Simulation summary

Compound & Symmetry & System & Method & Remark & Result \\
\hline
trigonal MoSeTe & P-3m1, #164 & - & r2SCAN+D3(BJ) & - & lattice parameter a 3.418 angstrom; lattice parameter c 13.56 angstrom; theoretical density 7.323 g/cm^3; average distance from each atom to its closest neighbor 2.598 angstrom; mean layer spacing 6.782 angstrom \\
GeIn$_2$Te$_4$ & - & neutral V$_{Ge}$ in a sheet, 28 atoms per supercell, pure elements as reference & DFT (r2SCAN) & - & ΔE$_f$ 0.72 eV \\
HfZrO4 & I41/a & (110) surface, 5.4 Å film & DFT (LDA) & doubtful: it includes the strain energy of another functional's geometry & specific surface energy 2.08 J/m2 \\
Si$_3$N$_4$ & - & (0001)-cut slab, with a thickness of about 7 Å & HSE06@PBE & - & calculated direct gap E$_g$,dir 3.322 eV \\